r2SCAN+rVV10 shifted to the HSE06 gap predicts that orthorhombic C4H4CdN10 (space group Pbcn) has a refractive index at long wavelengths of 2.33, an electronic permittivity of 5.45, a refractive index at 589 nm of 5.56, a birefringence at long wavelengths of 0.136, a birefringence at 589 nm of 2.877 and an onset of direct absorption at 1 per μm of 1.77 eV.
r2SCAN+U+rVV10 shifted to the HSE06 gap predicts that rhombohedral Cs3Cr2I9 (space group R-3c) has a refractive index at long wavelengths of 2.17, an electronic permittivity of 4.73, a refractive index at 589 nm of 2.78, a birefringence at long wavelengths of 0.035, a birefringence at 589 nm of 0.179 and an onset of direct absorption at 1 per μm of 2.04 eV.
r2SCAN shifted to the HSE06 gap predicts that monoclinic PaTiO4Cl (space group C2/m) has a refractive index at long wavelengths of 2.08, an electronic permittivity of 4.31, a refractive index at 589 nm of 2.15, a birefringence at long wavelengths of 0.133, a birefringence at 589 nm of 0.153 and a Abbe number of 21.
r2SCAN+rVV10 shifted to the HSE06 gap gives cubic Sr2AuAs (space group Fm-3m) a refractive index at long wavelengths of 4.39, an electronic permittivity of 19.3, a refractive index at 589 nm of 3.06, an onset of direct absorption at 1 per μm of 1.12 eV, a theoretical onset above band gap of 0.34 eV and an onset of direct absorption at 10 per μm of 1.16 eV.
r2SCAN+U shifted to the HSE06 gap gives tetragonal NiV2O6 (nickel metavanadate) (space group P42/mnm) a refractive index at long wavelengths of 3.15, an electronic permittivity of 9.94, a refractive index at 589 nm of 3.96, a birefringence at long wavelengths of 0.036, a birefringence at 589 nm of 0.139 and an onset of direct absorption at 1 per μm of 1.63 eV.
r2SCAN+rVV10 shifted to the HSE06 gap gives C12H12Br2CdN2 (space group C2/c) a refractive index at long wavelengths of 1.84, an electronic permittivity of 3.40, a refractive index at 589 nm of 1.90, a birefringence at long wavelengths of 0.342, a birefringence at 589 nm of 0.401 and a Abbe number of 19.
r2SCAN+U+rVV10 shifted to the HSE06 gap predicts that monoclinic K3MnCl6 (space group P21/c) has a refractive index at long wavelengths of 1.72, an electronic permittivity of 2.96, a refractive index at 589 nm of 1.78, a birefringence at long wavelengths of 0.093, a birefringence at 589 nm of 0.143 and an onset of direct absorption at 1 per μm of 1.92 eV.
r2SCAN+U shifted to the HSE06 gap gives monoclinic Ca2TiMoO6 (space group P21/c) a refractive index at long wavelengths of 2.44, an electronic permittivity of 5.98, a refractive index at 589 nm of 2.53, a birefringence at long wavelengths of 0.099, a birefringence at 589 nm of 0.424 and an onset of direct absorption at 1 per μm of 1.59 eV.
r2SCAN+rVV10 shifted to the HSE06 gap predicts that monoclinic Tl2ReBr4Cl2 (space group C2/m) has a refractive index at long wavelengths of 2.20, an electronic permittivity of 4.85, a refractive index at 589 nm of 2.32, a birefringence at long wavelengths of 0.042, a birefringence at 589 nm of 0.046 and an onset of direct absorption at 1 per μm of 2.85 eV.
r2SCAN+rVV10 shifted to the HSE06 gap gives monoclinic Tl3Sr2PaSe6 (space group C2/m) a refractive index at long wavelengths of 2.56, an electronic permittivity of 6.56, a refractive index at 589 nm of 2.78, a birefringence at long wavelengths of 0.122, a birefringence at 589 nm of 0.167 and an onset of direct absorption at 1 per μm of 2.78 eV.
r2SCAN+rVV10 shifted to the HSE06 gap gives tetragonal Li2GaAlTe4 (space group I-4) a refractive index at long wavelengths of 2.50, an electronic permittivity of 6.26, a refractive index at 589 nm of 2.72, a birefringence at long wavelengths of 0.019, a birefringence at 589 nm of 0.046 and an onset of direct absorption at 1 per μm of 2.99 eV.
r2SCAN shifted to the HSE06 gap predicts that Gd2Pd2O7 (space group Fd-3m) has a refractive index at long wavelengths of 2.63, an electronic permittivity of 6.90, a refractive index at 589 nm of 2.84, an onset of direct absorption at 1 per μm of 3.00 eV, a theoretical onset above band gap of 0.57 eV and an onset of direct absorption at 10 per μm of 3.29 eV.
r2SCAN shifted to the HSE06 gap gives Mg2TeSe (space group R-3m) a refractive index at long wavelengths of 2.62, an electronic permittivity of 6.85, a refractive index at 589 nm of 2.84, a birefringence at long wavelengths of 0.015, a birefringence at 589 nm of 0.067 and an onset of direct absorption at 1 per μm of 2.32 eV.
r2SCAN shifted to the HSE06 gap with spin–orbit coupling predicts that monoclinic NaGaUO5 (space group C2/c) has a refractive index at long wavelengths of 1.91, an electronic permittivity of 3.65, a refractive index at 589 nm of 1.96, a birefringence at long wavelengths of 0.035, a birefringence at 589 nm of 0.046 and a Abbe number of 24.
r2SCAN shifted to the HSE06 gap gives monoclinic HgNpGe2O8 (space group C2/m) a refractive index at long wavelengths of 1.93, an electronic permittivity of 3.72, a refractive index at 589 nm of 2.00, a birefringence at long wavelengths of 0.087, a birefringence at 589 nm of 0.086 and a Abbe number of 16.
r2SCAN shifted to the HSE06 gap gives monoclinic Sr2UO5 (space group P21/c) a refractive index at long wavelengths of 1.91, an electronic permittivity of 3.66, a refractive index at 589 nm of 1.95, a birefringence at long wavelengths of 0.091, a birefringence at 589 nm of 0.093 and a Abbe number of 33.
In the lab, NaGaSi3O8 (phase not stated) shows a refractive index of 1.552 (at 589 nm, least principal value). r2SCAN shifted to the HSE06 gap gives NaGaSi3O8 (space group P-1) a refractive index at long wavelengths of 1.54, an electronic permittivity of 2.38, a refractive index at 589 nm of 1.55, a birefringence at long wavelengths of 0.015, a birefringence at 589 nm of 0.015 and a Abbe number of 76.
r2SCAN+U+rVV10 shifted to the HSE06 gap predicts that monoclinic Co2PoO3Cl2 (space group P21/m) has a refractive index at long wavelengths of 2.06, an electronic permittivity of 4.24, a refractive index at 589 nm of 2.12, a birefringence at long wavelengths of 0.111, a birefringence at 589 nm of 0.126 and a Abbe number of 24.
r2SCAN+rVV10 shifted to the HSE06 gap predicts that monoclinic LaY3Te6 (space group P21/m) has a refractive index at long wavelengths of 3.01, an electronic permittivity of 9.04, a refractive index at 589 nm of 3.47, a birefringence at long wavelengths of 0.031, a birefringence at 589 nm of 0.052 and an onset of direct absorption at 1 per μm of 1.45 eV.
r2SCAN shifted to the HSE06 gap gives orthorhombic BaLaCuS3 (space group Pnma) a refractive index at long wavelengths of 2.48, an electronic permittivity of 6.13, a refractive index at 589 nm of 2.67, a birefringence at long wavelengths of 0.106, a birefringence at 589 nm of 0.129 and an onset of direct absorption at 1 per μm of 2.57 eV.
r2SCAN shifted to the HSE06 gap with spin–orbit coupling gives rhombohedral PbGe(BO3)2 (space group R-3) a refractive index at long wavelengths of 1.92, an electronic permittivity of 3.70, a refractive index at 589 nm of 1.96, a birefringence at long wavelengths of 0.048, a birefringence at 589 nm of 0.053 and a Abbe number of 35.
r2SCAN shifted to the HSE06 gap predicts that orthorhombic Na3MnH7 (space group Fmm2) has a refractive index at long wavelengths of 1.76, an electronic permittivity of 3.11, a refractive index at 589 nm of 1.80, a birefringence at long wavelengths of 0.052, a birefringence at 589 nm of 0.053 and an onset of direct absorption at 1 per μm of 3.87 eV.
r2SCAN shifted to the HSE06 gap gives cubic K4Sr(CN2)3 (space group Im-3m) a refractive index at long wavelengths of 1.77, an electronic permittivity of 3.12, a refractive index at 589 nm of 1.81, a Abbe number of 27, an onset of direct absorption at 1 per μm of 5.36 eV and a theoretical onset above band gap of 0.61 eV.
r2SCAN shifted to the HSE06 gap gives monoclinic Ac2CdZrO6 (space group P21/c) a refractive index at long wavelengths of 2.04, an electronic permittivity of 4.14, a refractive index at 589 nm of 2.07, a birefringence at long wavelengths of 0.025, a birefringence at 589 nm of 0.027 and a Abbe number of 41.
r2SCAN+rVV10 shifted to the HSE06 gap predicts that triclinic C28H34N8O8S2 (space group P-1) has a refractive index at long wavelengths of 1.75, an electronic permittivity of 3.05, a refractive index at 589 nm of 1.80, a birefringence at long wavelengths of 0.339, a birefringence at 589 nm of 0.428 and a Abbe number of 15.
r2SCAN+rVV10 shifted to the HSE06 gap gives rhombohedral SrCa8Bi6 (space group R-3) a refractive index at long wavelengths of 3.05, an electronic permittivity of 9.33, a refractive index at 589 nm of 4.46, a birefringence at long wavelengths of 0.130, a birefringence at 589 nm of 0.363 and an onset of direct absorption at 1 per μm of 1.57 eV.
r2SCAN+rVV10 shifted to the HSE06 gap predicts that triclinic Ag3Cr(NH3)6(CN)6·2H2O (space group P-1) has a refractive index at long wavelengths of 1.72, an electronic permittivity of 2.97, a refractive index at 589 nm of 1.76, a birefringence at long wavelengths of 0.090, a birefringence at 589 nm of 0.082 and a Abbe number of 27.
r2SCAN shifted to the HSE06 gap gives monoclinic K2(H3PO4)(SeO4) (space group Pc) a refractive index at long wavelengths of 1.55, an electronic permittivity of 2.40, a refractive index at 589 nm of 1.56, a birefringence at long wavelengths of 0.042, a birefringence at 589 nm of 0.043 and a Abbe number of 69.
r2SCAN+rVV10 shifted to the HSE06 gap predicts that trigonal BaMgHgCl6 (space group P312) has a refractive index at long wavelengths of 1.77, an electronic permittivity of 3.12, a refractive index at 589 nm of 1.80, a birefringence at long wavelengths of 0.020, a birefringence at 589 nm of 0.023 and a Abbe number of 32.
r2SCAN+U+rVV10 shifted to the HSE06 gap predicts that monoclinic CrSn3Br2Cl6 (space group C2/m) has a refractive index at long wavelengths of 2.12, an electronic permittivity of 4.50, a refractive index at 589 nm of 2.24, a birefringence at long wavelengths of 0.123, a birefringence at 589 nm of 0.148 and an onset of direct absorption at 1 per μm of 2.45 eV.
r2SCAN shifted to the HSE06 gap predicts that triclinic Ag4Mo5O17 (space group P-1) has a refractive index at long wavelengths of 2.32, an electronic permittivity of 5.38, a refractive index at 589 nm of 2.46, a birefringence at long wavelengths of 0.121, a birefringence at 589 nm of 0.138 and a Abbe number of 11.
r2SCAN+rVV10 shifted to the HSE06 gap predicts that monoclinic C12H14CaN8 (space group P21/c) has a refractive index at long wavelengths of 1.69, an electronic permittivity of 2.87, a refractive index at 589 nm of 1.72, a birefringence at long wavelengths of 0.066, a birefringence at 589 nm of 0.072 and a Abbe number of 35.